Calculations on cubic perovskite KMgF₃ (anion: F) with DFT (r2SCAN) yield an energy change on hydrolysis to give HF of 0.74 eV per H₂O.